Computed values

According to PBE, ordered Sc0.5Al0.5N (P3m1) (at 5 GPa) has a V/N of 12.2 Å3/atom. According to rigid-ion Morse (force field), ordered Zr0.5Ti0.5O2 (R-3m) (at 1.5 GPa) has a V/N of 10.5 Å3/atom.